Calculated properties

am-InGaZnO₄ with a surface OH concentration of 6.9 per nm², C atom (in C2H6GaO; bonded to 3 H and C) of the adsorbed product of the step O-GaEt2* + H2O → O-GaEt(OH)* + C2H6 (earlier: GaEt3 binds at O-H and loses Et as C2H6), surface concentration Γ = 0.86 nm⁻² by r2SCAN+rVV10 (remark: one small patch, and a learned potential made the glass; the surface is metastable, as it has a lower form; the product may have lower forms) => height h above the top non-H atom of the adsorbate-free slab 3.2 Å
clean amorphous Al₂O₃ surface, F atom (in F5W; bonded to W, and to Al of the surface; F-W 2.12 Å, F-surface Al 1.78 Å) of reacted WF6 (split into F5W (on Al and O) and F (on Al)), surface concentration Γ = 0.90 nm⁻² by r2SCAN+rVV10 (remark: one small patch, and a learned potential made the glass; other products may be lower) => height h above the top non-H atom of the adsorbate-free slab 1.4 Å